Computed values

SiO₂(0001) (α-quartz, 9.7 geminal SiOH/nm²), ordered monolayer of the aminosilane C10H17NSi (O-H* + R-SiMe2(NMe2) → O-SiMe2R* + HNMe2, R = phenyl), coverage 3.25 molecules nm⁻², 2 per surface cell by optB88-vdW on rev-vdW-DF2 geometries (remark: this kind of calculation missed its lab check; such changes were mostly too negative; includes a rearrangement of the surface) => change in work function on coating (the step in the vacuum level, with no band bending) -1.48 eV
reaction Ru(Cp)* → Ru* + (Cp)* on Ru(10-11) by harmonic transition-state theory on optB88-vdW//rev-vdW-DF2 (remark: the same calculation in rev-vdW-DF2 missed its lab check on barriers; the saddle has no imaginary mode on a rigid slab; the barrier may be too low, as DFT didn't follow the whole path; DFT didn't follow the whole path) => log10 of the forward rate constant in s⁻¹ (200 °C) 3.7, log10 of the forward rate constant in s⁻¹ (300 °C) 5.1, log10 of the forward rate constant in s⁻¹ (400 °C) 6.1, log10 of the backward rate constant in s⁻¹ (300 °C, per site at unit coverages) 5.1
amorphous InGaZnO4 (cooled at 270 K/ps), Ga atom (neighbours O at 1.85, 1.87 and 1.93 Å; H at 1.57 Å; nearest metal Zn at 3.00 Å; 1.57 Å from the defect) at an O vacancy holding one H (charge -1; as H on metal; the missing O was bonded to 2 In, 1 Ga and 1 Zn; nearest metals In at 1.9 Å, Ga at 1.9 Å, Zn at 2.0 Å, In at 2.7 Å and Ga at 3.6 Å) by HSE06 ΔSCF on r²SCAN geometries (remark: not checked against measurements; a learned potential made the glass; it may ionize in a larger cell; metals trap two of the electrons, and in HSE06 such forms are almost never as stable as charge +1; without the cell's charged background, about 0.2 eV higher per unit of positive charge) => core-level Ga 2p binding-energy shift (relative to its element's mean in the defect-free film) 0.01 eV
monoclinic HfO₂, Oᵢ, overall spin moment 1 μB when the defect charge is +1, 0 μB when it is 0 by DFT (r2SCAN) (remark: such values missed their lab check) => relaxation energy (charge 0, from the geometry of charge +1) 1.61 eV